Simulation summary

gaseous TiF4(NHMe2) (name: (dimethylamine)tetrafluorotitanium) was studied in r²SCAN-D4//ωB97X-D3(BJ) (remark: not checked against measurements), where its first vertical ionization energy equals 10.61 eV, its IP_ad (cation is a complex of weakly interacting fragments) equals 8.57 eV, its VEA equals 0.29 eV, its EA_ad equals 0.61 eV and its VDE (anion) equals 1.32 eV.
gaseous O3 (name: ozone) was studied in CCSD(T)//ωB97X-D3(BJ), where its first vertical ionization energy equals 12.72 eV and its EA_ad equals 2.33 eV.
gaseous InMe2(CH2Ph) (name: (benzyl)dimethylindium) was studied in B2GP-PLYP-D3(BJ)//ωB97X-D3(BJ) (remark: not checked against measurements), where its first vertical ionization energy equals 7.72 eV, its EA_ad equals 0.55 eV and its VDE (anion) equals 1.20 eV.
gaseous SnCl2(SMe2) (name: dichloro(dimethyl sulfide)tin) was studied in PBE0-D3(BJ)//ωB97X-D3(BJ) (remark: not checked against measurements), where its first vertical ionization energy equals 8.72 eV, its adiabatic ionisation energy equals 8.36 eV, its adiabatic electron affinity (optimised anion fragmented but still loosely held together) equals 1.06 eV and its vertical detachment energy of the anion (weakly bound fragments) equals 2.02 eV.
Within PBE0-D3(BJ)//ωB97X-D3(BJ), gaseous Ru(CO)4(PF3) (name: tetracarbonyl(trifluorophosphine)ruthenium) (remark: not checked against measurements) is found to have a first vertical ionization energy of 8.54 eV, an adiabatic ionisation energy of 7.59 eV, an EA_ad of 0.93 eV and a VDE (anion) of 2.33 eV.
gaseous InBr3 (name: indium tribromide) was studied in r²SCAN-D4//ωB97X-D3(BJ) (remark: not checked against measurements), where its first vertical ionization energy equals 10.13 eV, its adiabatic ionisation energy equals 10.01 eV, its VEA equals 1.30 eV, its EA_ad equals 2.53 eV and its VDE (anion) equals 3.35 eV.
gaseous HfF4(SMe2) (name: (dimethyl sulfide)tetrafluorohafnium) was studied in B2GP-PLYP-D3(BJ)//ωB97X-D3(BJ) (remark: not checked against measurements), where its first vertical ionization energy equals 10.30 eV, its IP_ad (cation is a complex of weakly interacting fragments) equals 9.10 eV, its adiabatic electron affinity (optimised anion fragmented but still loosely held together) equals 0.72 eV and its vertical detachment energy of the anion (weakly bound fragments) equals 4.62 eV.
Within CCSD(T)//ωB97X-D3(BJ), gaseous VMe2 (name: dimethylvanadium) (remark: not checked against measurements; spin-contaminated) is found to have a first vertical ionization energy of 7.54 eV.
gaseous MoOBr (name: bromooxomolybdenum) was studied in B2GP-PLYP-D3(BJ)//ωB97X-D3(BJ) (remark: not checked against measurements), where its first vertical ionization energy equals 8.23 eV, its adiabatic ionisation energy equals 8.08 eV and its VEA equals 1.43 eV.
Within PBE0-D3(BJ)//ωB97X-D3(BJ), gaseous Zn(OMe)2 (name: dimethoxozinc) (remark: not checked against measurements) is found to have a first vertical ionization energy of 9.40 eV, an adiabatic ionisation energy of 9.18 eV, an EA_ad of 0.46 eV and a VDE (anion) of 1.69 eV.
gaseous CH2Cl2 (name: dichloromethane) was studied in ωB97M-V//ωB97X-D3(BJ), where its first vertical ionization energy equals 11.34 eV and its adiabatic ionisation energy equals 10.97 eV.
gaseous GeF4(thf) (name: tetrafluoro(tetrahydrofuran)germanium) was studied in PBE0-D3(BJ)//ωB97X-D3(BJ) (remark: not checked against measurements), where its first vertical ionization energy equals 11.08 eV, its IP_ad (cation is a complex of weakly interacting fragments) equals 9.41 eV, its adiabatic electron affinity (optimised anion fragmented but still loosely held together) equals 1.29 eV and its vertical detachment energy of the anion (weakly bound fragments) equals 3.98 eV.